DFT results

GaAs0.75Sb0.25/InP on InP(001) / HSE06 + SOC / electron barrier from the first layer into the second 0.0554 eV / hole barrier from the first layer into the second 0.728 eV / calculated first layer's gap 0.600 eV / calculated second layer's gap 1.38 eV
polar orthorhombic ZrO₂ (100) on a SrSb₂O₆ (10-12) substrate / r2SCAN+rVV10 with HSE06 band edges / valence offset (film less substrate) -0.478 eV / conduction offset (film less substrate) 0.168 eV
CaTiO₃ (010)/CaO (100) stack / r2SCAN+rVV10 / work of separation 1.02 J/m² / shortest distance across 1.97 Å / interface dipole 2.30 eV
NaCl (110) on a LaTaO₄ (001) substrate, lattice match 2 / r2SCAN+rVV10 with HSE06 band edges / valence offset (film less substrate) -0.403 eV / conduction offset (film less substrate) 1.28 eV
Fm-3m Al(100) on R-3m B6O(10-11) / r2SCAN+rVV10 / shortest distance across 1.86 Å / interface dipole -0.491 eV
CuBr (100)/monoclinic Al₂O₃ (100) stack / r2SCAN+rVV10 / work of separation 0.359 J/m² / shortest distance across 2.41 Å / interface dipole 0.477 eV
MgF₂ (101) on a NbBO₄ (110) substrate / r2SCAN+rVV10 with HSE06 band edges / valence offset (film less substrate) -3.08 eV / conduction offset (film less substrate) 2.25 eV
In (101) deposited on HfSiO₄ (100) / r2SCAN+rVV10 with HSE06 band edges (remark: this method failed a lab check: a barrier's change between two metals on one substrate) / electron barrier 2.28 eV / hole barrier 5.01 eV